Simulation summary

Within r²SCAN, Ni5 P2 Sr1 [Immm] is found to have a colour CIELAB (L*) of 77, a colour CIELAB (a*) of 0.00, a colour CIELAB (b*) of 5 and a colour CIELAB (C*) of 5. BaPd2Sb2 [I4/mmm] was studied in r2SCAN+rVV10, where its colour CIELAB (L*) equals 70, its colour CIELAB (a*) equals 2, its colour CIELAB (b*) equals 4 and its colour CIELAB (C*) equals 5. Within r²SCAN, Ag4 Ca1 In6 [I-42m] is found to have a colour CIELAB (L*) of 88, a colour CIELAB (a*) of 0.00, a colour CIELAB (b*) of 1 and a colour CIELAB (C*) of 1. Within r²SCAN, Mo5 Si1 V6 [Immm] is found to have a colour CIELAB (L*) of 81, a colour CIELAB (a*) of 2, a colour CIELAB (b*) of 2 and a colour CIELAB (C*) of 3. Within r²SCAN, half-Heusler MgNiSb is found to have a colour CIELAB (L*) of 52, a colour CIELAB (a*) of 36, a colour CIELAB (b*) of -20 and a colour CIELAB (C*) of 42. Within r²SCAN, O4 Pa1 Rb2 [I4/mmm] is found to have a colour CIELAB (L*) of 46, a colour CIELAB (a*) of -12, a colour CIELAB (b*) of 5 and a colour CIELAB (C*) of 13. Y2Cu3Zn [Cm] was studied in r²SCAN, where its colour CIELAB (L*) equals 83, its colour CIELAB (a*) equals 3, its colour CIELAB (b*) equals 15 and its colour CIELAB (C*) equals 16. Within r²SCAN, Au2 Cu1 V1 [P4/mmm] is found to have a colour CIELAB (L*) of 83, a colour CIELAB (a*) of -1, a colour CIELAB (b*) of 2 and a colour CIELAB (C*) of 2. Within r²SCAN, YAg6O8Cl [Fm-3m] is found to have a colour CIELAB (L*) of 59, a colour CIELAB (a*) of -10, a colour CIELAB (b*) of 0.00 and a colour CIELAB (C*) of 10. Ti2Al [P63/mmc] was studied in r²SCAN, where its colour CIELAB (L*) equals 78, its colour CIELAB (a*) equals 2, its colour CIELAB (b*) equals -1 and its colour CIELAB (C*) equals 2. Within r²SCAN, Cr4 Cu1 Mn1 S8 [F-43m] is found to have a colour CIELAB (L*) of 64, a colour CIELAB (a*) of 2, a colour CIELAB (b*) of -1 and a colour CIELAB (C*) of 2. Within r²SCAN, Ca2 Ge2 Ni2 Rh1 [Pmma] is found to have a colour CIELAB (L*) of 78, a colour CIELAB (a*) of 2, a colour CIELAB (b*) of 3 and a colour CIELAB (C*) of 4.